Simulation summary

Compound	Symmetry	Case	Functional	Remark	Calculated E<sub>LUMO</sub> − E<sub>HOMO</sub> [eV]
1T-PtS<sub>2</sub>	-	substitutional Te on the Pt site, 1 out of 9	hybrid DFT (HSE06)	-	0.458
Pb<sub>6</sub>Se<sub>5</sub>Te	#47	substitutional Br on the Se site (site 2 of 3), 1 out of 20	DFT-LDA	-	0.000
ZrIBr<sub>2</sub>	#38	-	HISS	-	1.258
Al4PAsSb2	P3m1	neutral Sb vacancy (site 2 of 2), 32-atom cell	MVS	-	0.000
Ca2SnSe4	Pbam	Sb substituting for Se (next to 4 Ca and 1 Sn), 1 in 16	hybrid DFT (HSE06)	-	0.000
In<sub>7</sub>N<sub>2</sub>P<sub>3</sub>As<sub>2</sub>	#8	substitutional Sn on the As site (site 1 of 2), 25% Sn substitution	DFT (PBEsol)	-	0.000
In3GaAl3P7	Cm	neutral P vacancy (site 1 of 7), 42-atom cell	r2SCANh	doubtful: the step to a band edge, which was taken from another method's bands, may not hold here	0.000
wurtzite ZnSe	-	substitutional Ge on the Se site, 1 out of 18	DFT (PBEsol)	-	0.000